Calculated properties

r2SCAN+rVV10 run on a-SiO2 slab with 4.1 surface OH per nm², reaction C5H9O2* + H2 → tBuCOOH + H* at a full inhibitor layer of pivalic acid (bound by tBuCOOH + OH* → C5H9O2* + H2O; 2.8 per nm²), surface cell area 1.45 nm² (remark: one patch of a glass that a learned potential made; the slab has a lower form) finished: QTAIM charge of the reacting Si atom at the transition state = 3.30 e